Simulation summary

Compound  Symmetry  System  Method  Result
orthorhombic KInS  Cmcm  (001) face, 15.0 Å slab  r²SCAN  surface formation energy 0.2 J m-2
monoclinic BiSb3Te6  P21/m  (010) face, 8.5 Å slab  HISS  electron affinity χ 4.2 eV